Simulation summary

Q: What does r2SCAN ΔSCF on r2SCAN+rVV10 geometries give for a C atom (bonded to 3 H and C; 2.1 Å above the adsorbate-free surface's top heavy atom; one of 2 alike) of intact adsorbed AlEt3 on bare monoclinic HfO2(001) (coverage 0.95 per nm²) (remark: not checked against measurements; the surface is metastable, as it has a lower form; at best metastable, as a reacted form is lower)?
A: The C 1s BE shift from gas-phase Et3Al (reference atom: C bonded to 3 H and C) is -0.59 eV, the initial-state C 1s CLS vs. C bonded to 3 H and C in gas-phase AlEt3 is 0.70 eV and the ΔE_FS(C 1s) relative to C bonded to 3 H and C in gaseous Al(C2H5)3 is -1.29 eV.

Task: estimate the PBEsol ΔSCF on r2SCAN+rVV10 geometries result for a C atom (in a molecule with no bond to the surface; bonded to 2 H, O and C; C-O 1.44 Å, C-C 1.51 Å) of intact adsorbed (3-aminopropyl)triethoxysilane on amorphous SiO2 with 4.1 OH per nm² (coverage 0.69 per nm²) (remark: not checked against measurements; one small patch, and a learned potential made the glass; the surface is metastable, as it has a lower form).
Answer: core-level C 1s binding-energy shift (relative to C bonded to 2 H, O and C in gaseous APTES) -0.04 eV